First-principles data

Calculations on YTl (P4/mmm, tetragonal) with r²SCAN yield a net spin moment of 0.00 μB/atom. With r2SCAN+rVV10, we obtain for RbKPtC₂ (P3m1, trigonal) a net spin moment of 0.00 μB/atom.